DFT results

1. CoNb2Si2 (C2/m): r2SCAN meta-GGA theoretical energy gap 0.0 eV
2. Ru3Ge (P63/mmc): MS-PBEl theoretical energy gap 0.0 eV
3. SrCu2O3 (Pmmn), biaxial ε_∥ = +0.8%, (010) plane: r2SCAN meta-GGA theoretical energy gap 0.0 eV
4. W2Co3PtNi2 (Pmm2): HSE12s theoretical energy gap 0.0 eV
5. TiSnTe4 (Cmc21), on the lattice of HfSnTe4: BEEF-vdW (remark: doubtful: the gap is so narrow that the bands may be crossed or inverted) theoretical energy gap 0.1 eV
6. NbS2 (niobium(IV) sulfide) (R-3m), +3% [1-100] uniaxial strain: HSE06+D3(BJ) theoretical energy gap 0.0 eV; vs experiment: unstrained NbS2 (2H, P63/mmc): band gap 0 eV (a metal, no gap)
7. PbHg2S2Se (C2): HSE06 hybrid DFT theoretical energy gap 1.8 eV
8. Er6In2N (Fm-3m), constrained to the La6In2N lattice: GGA-PBEsol theoretical energy gap 0.0 eV
9. Ge2Sn3ZnO6 (P4mm), at 0.5 GPa: GW (G₀W₀@r2SCAN) theoretical energy gap 1.3 eV
10. LiAl2IO6 (R3): HSE06 hybrid DFT theoretical energy gap 4.3 eV
11. RuFe2AlC (P4/mmm), uud state: GGA-PBEsol theoretical energy gap 0.0 eV
12. Sc4GaC2Bi (P-6m2): DFT-LDA theoretical energy gap 0.0 eV
13. ordered Si0.5Sn0.5 (P6_3mc): B3LYP theoretical energy gap 1.3 eV
14. Na2CdSiSe4 (I-42m): HSE06 hybrid DFT theoretical energy gap 2.1 eV
15. In2Ga5P6Sb (R3m), biaxial ε_∥ = +2.25%, (0001) plane: evGW0@r2SCAN theoretical energy gap 0.9 eV
16. In4TeS3 (Pm): vdW-DF-C09 theoretical energy gap 1.0 eV